DFT results

Task: estimate the HSE06 hybrid DFT result for interstitial H near the interface of pseudomorphic Si0.5Ge0.5 on Si(001) (0.0 Å into the Si from interface 1, bonded to 1 Ge + 1 Si at charge +1, bonded to 1 Si at charge -1) (remark: one site in one model; shallow levels aren't counted).
Answer: energetically favoured charge state with EF at the top of the Si0.5Ge0.5 valence band 1 e and thermodynamically stable charge state at EF = E_CBM in Si0.5Ge0.5 -1 e